First-principles data

Compound  Space group  Case  Method  Remark  Result
W2Mo2S3Se5  P3m1  Sc substituting for W (next to 6 Se), 1 in 6  revPBE  doubtful  total spin magnetic moment of the cell 0.311 Bohr magnetons; highest spin magnetic moment among all atomic sites 0.083 Bohr magnetons
Y2TaNbO8  C2, No. 5  Hf_Y center (site 1 of 2), 1 in every 4 substituted  BLYP  -  total spin magnetic moment of the cell 1 Bohr magnetons; highest spin magnetic moment among all atomic sites 0.678 Bohr magnetons
GeSe2  Fdd2, No. 43  Sb_Ge center (site 1 of 2), 16.7% Sb-doped  WC  -  total spin magnetic moment of the cell 1 Bohr magnetons; highest spin magnetic moment among all atomic sites 0.283 Bohr magnetons
Hf2GeSiO8  I-4, No. 82  Nb_Hf center (site 1 of 2), 1 in every 4 substituted  PBEsol  doubtful  total spin magnetic moment of the cell 0.999 Bohr magnetons
RbAlSiO4  P63  neutral Si vacancy, 42-atom cell  PBE  -  total spin magnetic moment of the cell 4 Bohr magnetons; highest spin magnetic moment among all atomic sites 0.712 Bohr magnetons
O3-type NaCrS2  -  Ni_Cr center, 1 in every 7 substituted  LDA  -  total spin magnetic moment of the cell 17 Bohr magnetons; highest spin magnetic moment among all atomic sites 3.162 Bohr magnetons
MnBi2Te4  -  Sn_Bi center in a sheet, 12.5% Sn-doped  LAK  -  total spin magnetic moment of the cell 19 Bohr magnetons; highest spin magnetic moment among all atomic sites 4.370 Bohr magnetons
Na2SeO3  P321, No. 150  neutral V_Se center, periodic cell with 36 atoms  PBEsol  -  total spin magnetic moment of the cell 2 Bohr magnetons; highest spin magnetic moment among all atomic sites 0.546 Bohr magnetons
MgSn2Br6  P-31m, No. 162  neutral V_Br center, periodic cell with 27 atoms  PBEsol  -  total spin magnetic moment of the cell 0.998 Bohr magnetons; highest spin magnetic moment among all atomic sites 0.192 Bohr magnetons
AlSb  P3m1  neutral Al vacancy, under -0.75% of biaxial strain in the (0001) plane, 36-atom cell  r2SCAN  doubtful  total spin magnetic moment of the cell 0.239 Bohr magnetons; highest spin magnetic moment among all atomic sites 0.032 Bohr magnetons
GeSiN2O  Cm, No. 8  neutral V_Ge center, periodic cell with 30 atoms  PBE  -  total spin magnetic moment of the cell 4 Bohr magnetons; highest spin magnetic moment among all atomic sites 0.392 Bohr magnetons
InGa3As4  P-43m, No. 215  neutral V_In center, periodic cell with 32 atoms  LDA  doubtful: the moment doesn't fit the electron count, so bands are partly filled on this k-mesh  total spin magnetic moment of the cell 1.888 Bohr magnetons; highest spin magnetic moment among all atomic sites 0.294 Bohr magnetons
yellow TlI  -  Te_I center, 1 in every 12 substituted  rVV10  doubtful  total spin magnetic moment of the cell 0.250 Bohr magnetons; highest spin magnetic moment among all atomic sites 0.085 Bohr magnetons
MoS2  -  I_S center in a sheet, 7.14% I-doped  r2SCAN  -  total spin magnetic moment of the cell 1 Bohr magnetons; highest spin magnetic moment among all atomic sites 0.312 Bohr magnetons
GaInO3  R3c  Pb substituting for In, 12.5% Pb  PBEsol  doubtful  total spin magnetic moment of the cell 0.924 Bohr magnetons
Si2N2O  Cmc21  B substituting for Si, 1 in 12  PBE+D3(BJ)  -  total spin magnetic moment of the cell 0.997 Bohr magnetons; highest spin magnetic moment among all atomic sites 0.329 Bohr magnetons
K3Ta2NbO9  P4/mmm  neutral O vacancy (site 2 of 4), 30-atom cell  PBE  doubtful: the moment doesn't fit the electron count, so bands are partly filled on this k-mesh  total spin magnetic moment of the cell 0.932 Bohr magnetons; highest spin magnetic moment among all atomic sites 0.127 Bohr magnetons
WMoSe4  P-3m1, No. 164  As_Se center (site 1 of 4), 1 in every 24 substituted  PBE+D3(BJ)  doubtful  total spin magnetic moment of the cell 0.171 Bohr magnetons; highest spin magnetic moment among all atomic sites 0.021 Bohr magnetons
MgHgSe2  P3m1  Sb substituting for Se (next to 1 Hg and 3 Mg), 5.56% Sb  PBEsol  doubtful: the moment doesn't fit the electron count, so bands are partly filled on this k-mesh  total spin magnetic moment of the cell 0.571 Bohr magnetons; highest spin magnetic moment among all atomic sites 0.120 Bohr magnetons
Ge4CoSi11  Cm, No. 8  dopants close together  PBE  doubtful: the moment doesn't fit the electron count, so bands are partly filled on this k-mesh  total spin magnetic moment of the cell 1.477 Bohr magnetons; highest spin magnetic moment among all atomic sites 0.787 Bohr magnetons
ε-FeSi  P213, No. 198  neutral V_Fe center, periodic cell with 32 atoms  LDA  doubtful: the moment doesn't fit the electron count, so bands are partly filled on this k-mesh  total spin magnetic moment of the cell 1.816 Bohr magnetons; highest spin magnetic moment among all atomic sites 0.428 Bohr magnetons
inverse spinel Mg2SnO4  Imma  In substituting for Sn, 1 in 4  LDA  -  total spin magnetic moment of the cell 1 Bohr magnetons; highest spin magnetic moment among all atomic sites 0.186 Bohr magnetons
GeSiO4  C2221, No. 20  neutral V_Si center, periodic cell with 24 atoms  PBE+D3(BJ)  -  total spin magnetic moment of the cell 4 Bohr magnetons; highest spin magnetic moment among all atomic sites 0.995 Bohr magnetons
CrF3  R-3c  neutral F interstitial, 32-atom cell  SCAN  -  total spin magnetic moment of the cell 23 Bohr magnetons; highest spin magnetic moment among all atomic sites 2.840 Bohr magnetons
CdZn5O6  Pmm2, No. 25  neutral V_Zn center (site 2 of 3), periodic cell with 24 atoms  PBE  doubtful: the moment doesn't fit the electron count, so bands are partly filled on this k-mesh  total spin magnetic moment of the cell 1.88 Bohr magnetons; highest spin magnetic moment among all atomic sites 0.301 Bohr magnetons
Na3PaF8  I4/mmm, No. 139  O_F center, 6.25% O-doped  PBEsol  -  total spin magnetic moment of the cell 1 Bohr magnetons; highest spin magnetic moment among all atomic sites 0.755 Bohr magnetons
Sc4AlInN6  C2, No. 5  C_N center (site 1 of 3), 1 in every 24 substituted  PBE  doubtful  total spin magnetic moment of the cell 0.486 Bohr magnetons; highest spin magnetic moment among all atomic sites 0.125 Bohr magnetons
PbFCl-type LaOCl  -  S_Cl center, 1 in every 16 substituted  PBEsol  -  total spin magnetic moment of the cell 1 Bohr magnetons; highest spin magnetic moment among all atomic sites 0.626 Bohr magnetons
Mg2Cd3Te5  P1, No. 1  Sb_Te center (site 5 of 5), 1 in every 15 substituted  PBE  doubtful: the moment doesn't fit the electron count, so bands are partly filled on this k-mesh  total spin magnetic moment of the cell 0.555 Bohr magnetons; highest spin magnetic moment among all atomic sites 0.084 Bohr magnetons
HfTiO4  P21, No. 4  Nb_Ti center, 25% Nb-doped  PW91  -  total spin magnetic moment of the cell 1 Bohr magnetons; highest spin magnetic moment among all atomic sites 0.331 Bohr magnetons
GeSi3  C2, No. 5  neutral F_i center, periodic cell with 24 atoms  LDA  doubtful  total spin magnetic moment of the cell 0.001 Bohr magnetons; highest spin magnetic moment among all atomic sites 0.000 Bohr magnetons
Ge3Si3N8  R3, No. 146  neutral V_N center (next to 3 Si), periodic cell with 28 atoms  PBEsol  -  total spin magnetic moment of the cell 0.999 Bohr magnetons; highest spin magnetic moment among all atomic sites 0.094 Bohr magnetons